| compound | theory | nearest-neighbour Si_ads–Rh_surf distance [Å] | d(Si–Cl) in the adsorbate [Å] |
|---|---|---|---|
| SiCl adsorbed on the Rh (211) facet | rev-vdW-DF2 | 2.37 | 2.08 |